Calculations on Ca6Fe7V3O24 [I-43d] with Meep, on r2SCAN+U with the gap of HSE06 yield a wire-grid extinction ratio at 248 nm of 16.7 dB and a wire-grid transmittance at 248 nm of 58 %. With Meep, on r2SCAN, we obtain for LiHfGe₂ [#129] a wire-grid extinction ratio at 248 nm of 30.2 dB and a wire-grid transmittance at 248 nm of 48 %. With Meep, on r2SCAN, we obtain for LiTi₂N [#194] a wire-grid extinction ratio at 248 nm of 21.0 dB and a wire-grid transmittance at 248 nm of 43 %. Calculations on Mn [Im-3m] (gap: HSE06, wavelength: 248, period: 100, width: 30, height: 150) with Meep, on r2SCAN yield a wire-grid extinction ratio at 248 nm of 29.6 dB and a wire-grid transmittance at 248 nm of 54 %. With Meep, on r2SCAN, we obtain for K₃Pt₄Pb₄ [#217] a wire-grid extinction ratio at 248 nm of 15.9 dB and a wire-grid transmittance at 248 nm of 40 %. Calculations on 1T-hafnium ditelluride [#164] with Meep, on r2SCAN+D4 yield a wire-grid extinction ratio at 248 nm of 39.7 dB and a wire-grid transmittance at 248 nm of 43 %. With Meep, on r2SCAN, we obtain for Sc6ZnTe2 [P-62m] (gap: HSE06, wavelength: 248, period: 100, width: 30, height: 225) a wire-grid extinction ratio at 248 nm of 50.8 dB and a wire-grid transmittance at 248 nm of 30 %. Calculations on B2 FeCo with Meep, on r2SCAN yield a wire-grid extinction ratio at 248 nm of 18.4 dB and a wire-grid transmittance at 248 nm of 48 %.